Computed values

formula, space group, case, method, remark, result, experimental value
V6(PO4)4(OH)3F, No. 1, element: V, PBEsol+U+V (U and V by linear response), -, maximum local magnetic moment (PBEsol+U+V) 2.25 μB, -
barite-type cesium perchlorate, -, -, r2SCAN, -, G-modulus 5 GPa; Young's modulus 14 GPa, -
iron palladium, No. 11, (010) facet, r2SCAN, -, γ_surf 1.75 J m-2, -
Ca5Ni16H19, No. 123, -, r2SCAN, -, bulk elastic modulus 129 GPa, -
YGaMoO6, P21/c, -, r2SCAN+rVV10, -, magnetic moment per atom 0.00 Bohr magnetons per atom, -
VMoCoAgZnSi, No. 2, -, r2SCAN, -, magnetic moment per atom 0.00 Bohr magnetons per atom, -
neodymium orthoferrite, No. 62, (112) facet, r2SCAN, -, γ_surf 1.22 J m-2, -
FeScGeSe5, No. 2, -, r2SCAN+rVV10, -, V/N 24.7 Å3/atom, -
lithium calcium aluminum fluoride (LiCAF), -, -, r2SCAN+rVV10, -, calculated band gap 8.80 eV, optical gap = 10.7 eV (optical absorption edge)
La3NiO4, No. 166, -, r2SCAN, -, calculated band gap 0.48 eV, -
Ti2FeN, No. 129, -, r2SCAN, -, magnetic moment per atom 0.14 Bohr magnetons per atom, -
Ba2MnTaO6, P42/mmc, -, HSE06, -, calculated band gap 0.00 eV, -
Zn2Fe7O12, No. 12, -, r2SCAN+U, -, magnetic moment per atom 0.19 Bohr magnetons per atom, -
Zn3Mn5O8, No. 217, -, "r2SCAN+U, by a search for non-collinear orders", -, net magnetic moment (non-collinear calculation) 2.43 μB per formula unit, -
Ca5Zr3Ge6SiTeO28, No. 1, -, DD-r2SCANH with spin-orbit coupling, -, calculated band gap 5.38 eV, -
CdTi2S4, Fd-3m, "double counting: fixed, bands: pbesol, kelvin: 600", "PBEsol+DMFT at 600 K with a fixed double counting, paramagnetic", -, DMFT-calculated electronic gap of the paramagnet 0.0 eV; DMFT mass renormalization 1.80; Sommerfeld parameter γ per f.u. in dynamical mean-field theory (DMFT) 32.8 mJ/(mol K²); maximum single-axis long-lived local moment of the paramagnetic phase from DMFT 0.62 μB; largest unscreened (instantaneous) local moment along one axis within DMFT 1.54 μB, -
Bi2FeO5, No. 4, -, r2SCAN+U, -, mass density 8.00 g/cm3; energy above the lowest-energy combination of other phases 93 meV per atom, -
ScCoNi4, F-43m, "double counting: fixed, bands: r2scan, kelvin: 600", "r2SCAN+DMFT at 600 K with a fixed double counting, paramagnetic", -, DMFT-calculated electronic gap of the paramagnet 0.0 eV; maximum single-axis long-lived local moment of the paramagnetic phase from DMFT 1.63 μB; largest unscreened (instantaneous) local moment along one axis within DMFT 1.84 μB, -
Sc2Fe3Si3, No. 229, -, r2SCAN, -, calculated band gap 0.00 eV, -
LiMn2, No. 139, -, r2SCAN, -, V/N 15.1 Å3/atom, -
CaGaSb2, No. 26, -, r2SCAN, -, mass density 5.00 g/cm3; energy above the lowest-energy combination of other phases 42 meV per atom; cohesive energy Ec 3.13 eV atom⁻¹; density of states at the Fermi level 0.10 per eV per atom, -
Sn5C, No. 51, -, r2SCAN, -, mass density 5.42 g/cm3; energy above the lowest-energy combination of other phases 84 meV per atom; cohesive energy Ec 3.90 eV atom⁻¹; density of states at the Fermi level 0.15 per eV per atom, -
Bi2NiSiS6, Pnma, -, r2SCAN+rVV10, -, magnetic moment per atom 0.00 Bohr magnetons per atom, -
LiMnRhO4, No. 91, -, r2SCAN+U, -, V/N 10.3 Å3/atom, -
Ag5AlS4, No. 4, -, r2SCAN+rVV10, -, magnetic moment per atom 0.00 Bohr magnetons per atom, -
GeRuO4, No. 14, -, r2SCAN, -, ΔEf -1.50 eV atom⁻¹, -
Mg2SnS4, I-4, -, r2SCAN+rVV10, -, magnetic moment per atom 0.00 Bohr magnetons per atom, -
L21 Pd2MnIn, -, -, r2SCAN, the magnetic order is undecided, maximum local magnetic moment 4.22 μB; μ0M 0.80 T; Fermi-level spin polarization magnitude 18 %; ferromagnetic stabilization energy relative to the lowest competing magnetic order 2 meV per magnetic atom, "ordered moment = 4.3 μB (cubic, for Mn, 4.2 K)"
WNF, No. 88, -, r2SCAN, -, ΔEf -1.31 eV atom⁻¹, -
BaMgMoO5, No. 14, -, r2SCAN, -, ΔEf -2.67 eV atom⁻¹, -
LaMg3N3, No. 187, -, r2SCAN, -, magnetic moment per atom 0.00 Bohr magnetons per atom, -
ScTi2C2N, P3m1, -, r2SCAN, -, calculated band gap 0.00 eV, -